Computed values

According to r²SCAN+rVV10, the (01-18) surface of Y15Bi4Mg5AsSe15 in R-3m has a surface formation energy of 0.7 J/m².
At the r²SCAN+rVV10 level, defect chalcopyrite Ga2Te4Zn (110) (remark: may be polar) shows a surface formation energy of 0.6 J/m².
At the DFT (r2SCAN) level, Co2LuSi2 in I4/mmm shows a room-temperature resistivity of 12 micro-ohm cm.
At the BSE on r²SCAN level, F6NOP in P213 shows a linear dichroism at the O 1s absorption edge of 0.00 Mb and a BSE core-exciton binding energy of the first O K-edge peak of 8.6 eV.
According to strained cells' stresses (r²SCAN), BaCaCd2P4Sn2 in R3m (temperature: 600, bands: hse06, carriers: holes, doping: 19) has a longitudinal (P-wave) modulus fed into AMSET of 98 GPa.
At the r²SCAN+rVV10 level, Be4CdTe5 in I-4 shows a mass per unit volume of 5.32 g/cm^3, a formation energy with respect to competing phases of 23 meV per atom and an atomisation energy per atom of 3.38 eV atom⁻¹.
According to DFT (r2SCAN), HfO4Pt in P2/m has a calculated Eg of 1.0 eV.
At the DFT (r2SCAN) level, BaLa2O4 in Fd-3m shows a modulus of rigidity of 28 GPa and an E of 76 GPa.
According to r²SCAN+rVV10 with independent particles and HSE06's gap, at long wavelengths, Br6H8O8Zn5 in P-1 has a long-wavelength birefringence in the independent-particle approximation of 1.297 and a n(0) (IPA) of 2.22.
According to DFT (r2SCAN), O3Rh2 in Pbcn has a modulus of rigidity of 124 GPa and an E of 320 GPa.
At the r²SCAN+rVV10 level, In4S7Sc in C2/m shows an average volume per atom of 22 Å^3/atom.
According to r²SCAN+U, Pt13V8O42 in C2/m has an average volume per atom of 11 Å^3/atom.
At the DFT (r2SCAN) level, CaO4Sc2 in Pnma shows a modulus of rigidity of 92 GPa and an E of 231 GPa.
At the r²SCAN+rVV10 level, As4Cd in P21/c shows a mass per unit volume of 5.68 g/cm^3, a formation energy with respect to competing phases of 4 meV per atom and an atomisation energy per atom of 2.79 eV atom⁻¹.
According to r²SCAN+rVV10, Cl3Ga5Hf9InN9S3 in P-3 has an average volume per atom of 17 Å^3/atom.
At the DFT (r2SCAN) level, Co3Ge in Fm-3m shows a largest local moment of 1.85 μB, a magnetization of 1.15 T, a magnitude of the spin polarization at the Fermi level of 54 % and an energy by which FM order is favored over the best competing order of 116 meV per magnetic atom.